DFT results

Within r²SCAN+D4, Li2ZrSiO5 (space group No. 129) is found to have a net magnetization of 0.00 μB/atom.
Within HSEsol, rock-salt lanthanum monophosphide (space group No. 225) is found to have a net magnetization of 0.00 μB/atom.